SrGaGe (P63/mmc), (0001) surface by DFT (r2SCAN) → γ_surf 0.9 J/m2
MnCo3Ga4 (P4/mmm) by DFT (r2SCAN) → volume per atom 12 Å³ per atom
CaRu2Si2 (I4/mmm) by DFT (r2SCAN) → calculated density 5.88 g/cm³, decomposition energy ΔEd (compound minus competing phases) -90 meV atom⁻¹, energy of cohesion 5.59 eV per atom, N(EF) 0.29 per eV per atom
ZrFe3 (Pm-3m, #221) by DFT (r2SCAN) → maximum magnetic moment on an individual atom 2.39 μ_B, spontaneous magnetization 1.20 T, absolute spin polarisation at the Fermi level 95 %, ferromagnetic stabilization energy relative to the lowest competing magnetic order 91 meV per magnetic atom
CaOsSi2 (Cmcm, #63) by DFT (r2SCAN) → ΔHf -0.5 eV per atom
Ca3Nb2O8 (I41/a) by DFT (r2SCAN) → static k value 20 [lab value: Ca3Nb2O8 (phase not stated): static permittivity = 38 (ceramic, at 5.9 GHz)]
RbMoSbO6 (Ima2, #46), (011) surface plane by DFT (r2SCAN) → γ_surf 0.7 J/m2
NdPd2Sn2 (P4/nmm, #129) by DFT (r2SCAN) → width of the spectral range with hyperbolic behavior 0.00 eV, CIELAB chroma 10, lightness L* 74, redness (a*) 3, color coordinate b* 10, smallest principal plasma frequency ħω_p 4.58 eV
melilite-type distrontium magnesium disilicate by r²SCAN, for one domain at 0 K → magnitude of the longitudinal piezoelectric coefficient d33 along c 0.0 pC/N
CsTlCaO3 (C2/c, #15) by DFT (r2SCAN) → calculated density 6.35 g/cm³, decomposition energy ΔEd (compound minus competing phases) 7 meV atom⁻¹, energy of cohesion 4.01 eV per atom
Ag2ZnSiTe4 (I-4, #82), carriers: holes by HSE06 with spin-orbit coupling where it matters, at 300 K → HSE06 hole DOS mass 0.41 m_e
Mn3Pt5 (Cmmm), (111) surface by DFT (r2SCAN) → work function Φ 4.6 eV
Tb2Ni2In (Cmmm, #65) by DFT (r2SCAN) (remark: 4f moments left out) → total magnetic moment per atom 0.0 Bohr magnetons per atom
CdGeAsP (I212121, #24) by hybrid DFT (HSE06) → κL along the highest-κL direction (BTE, HSE06, 300 K) 9.72 W m⁻¹ K⁻¹, increase in lattice thermal conductivity on isotopic purification at 300 K (HSE06) 1.92 %
CuGaTeO6 (P42nm), temperature: 300 by r²SCAN+U (remark: without scattering by spins) → phonon thermal conductivity κph in the direction where it is highest, from the Boltzmann equation with r2SCAN+U at 300 K 28.13 W m⁻¹ K⁻¹, orientation-averaged κph at 300 K with all elements monoisotopic (Boltzmann transport, r2SCAN with a Hubbard U correction) 24.35 W m⁻¹ K⁻¹, κL along a at 300 K (BTE, r2SCAN+U) 21.47 W m⁻¹ K⁻¹, lattice contribution to the thermal conductivity along b at 300 K (Peierls–Boltzmann equation, r2SCAN with a Hubbard U correction) 21.47 W m⁻¹ K⁻¹, κL along c at 300 K (r2SCAN+U, phonon BTE) 28.13 W m⁻¹ K⁻¹
ScTi3N4 (Cmmm) by DFT (r2SCAN) → ΔHf -2.0 eV per atom